Simulation summary

- LaPd2Ag3 in P6/mmm: DFT (r2SCAN) g(EF) 0.29 per eV per atom